Computed values

Compound & System & Method & Remark & Result \\
\hline
reaction Ru(EtCp)2* → Ru(EtCp)* + (EtCp)* on Ru(10-15) & - & harmonic transition-state theory on rev-vdW-DF2 & this method missed its lab check on barriers; an adsorbate's ring lies on the surface, and has nearly left its metal & 200 °C forward rate constant, log10(k/s⁻¹) 11.9; 300 °C forward rate constant, log10(k/s⁻¹) 12.0; 400 °C forward rate constant, log10(k/s⁻¹) 12.1; common logarithm of the rate constant of the back reaction in s⁻¹ per site, at 300 °C and unit coverages -7.3 \\
dissociation of adsorbed Cp into adsorbed cyclo[CCHCHCHCH] and an adsorbed H atom on Ir(100) & - & harmonic transition-state theory on optB88-vdW//rev-vdW-DF2 & the same calculation in rev-vdW-DF2 missed its lab check on barriers & 200 °C forward rate constant, log10(k/s⁻¹) 0.7; 300 °C forward rate constant, log10(k/s⁻¹) 2.9; 400 °C forward rate constant, log10(k/s⁻¹) 4.5; common logarithm of the rate constant of the back reaction in s⁻¹ per site, at 300 °C and unit coverages 7.0 \\
the reaction Rh(CH2CHCH2)(CO)2* → Rh(CO)2* + CH2CHCH2* on Rh(211) precovered with 11.2 H per nm² & 1.07 nm² cell & harmonic transition-state theory on RPBE//rev-vdW-DF2 & may be too fast, as any rise to the separated fragments isn't counted & 200 °C forward rate constant, log10(k/s⁻¹) 10.9; 300 °C forward rate constant, log10(k/s⁻¹) 11.4; 400 °C forward rate constant, log10(k/s⁻¹) 11.7; log10 of the unblocked reaction probability per gas-surface encounter at 300 °C (no blocking by the layer) 0.0 \\